Computed values

| Formula | System | Functional | Remark | Result |
|---|---|---|---|---|
| parallel bilayer of H-MoTe2 in AbA AbA stacking | ε$_{xx}$ = ε$_{yy}$ = +2%, atomic planes listed from the bottom, A/B/C for anions and a/b/c for cations | HSE06-D3(BJ) on r2SCAN+rVV10 geometries | not checked against measurements; sensitive to the layer spacing, which this method didn't relax | energy relative to AbA BcB stacking 192.33 meV per unit cell |
| a parallel bilayer of WS2 in AbA AbA stacking | at +1% biaxial strain, sites lettered from the bottom, anions in capitals | optB86b-vdW | not checked against measurements; sensitive to the choice of valence shells | energy relative to AbA BcB stacking 68.39 meV per unit cell; interlayer spacing between the facing atomic planes 3.651 Å |
| parallel bilayer of MoSe2 with its upper layer shifted 1/6 of the cell's long diagonal from AbA AbA stacking | sites lettered from the bottom, anions in capitals, AbA BcB is at 1/3 | r2SCAN+rVV10 | not checked against measurements | energy relative to AbA BcB stacking 45.16 meV per unit cell; interlayer spacing between the facing atomic planes 3.611 Å; electrostatic potential step (vacuum above minus below) -8.1 mV |
| bilayer of MoSSe (S-Mo-Se from the bottom) with its upper layer shifted 5/12 of the cell's long diagonal from AbA AbA stacking | sites lettered from the bottom, anions in capitals, AbA BcB is at 1/3 | r2SCAN+rVV10 | not checked against measurements | energy relative to AbA BcB stacking 9.55 meV per unit cell; interlayer spacing between the facing atomic planes 3.231 Å; electrostatic potential step (vacuum above minus below) 1358.7 mV |
| bilayer of H-WSTe (S-W-Te from the bottom) on MoSe2 with its upper layer shifted 5/6 of the cell's long diagonal from AbA AbA stacking | sites lettered from the bottom, anions in capitals, strained to a common lattice, AbA BcB is at 1/3 | r2SCAN+rVV10 | not checked against measurements | energy relative to AbA BcB stacking 51.54 meV per unit cell; interlayer spacing between the facing atomic planes 3.513 Å; electrostatic potential step (vacuum above minus below) 1439.4 mV |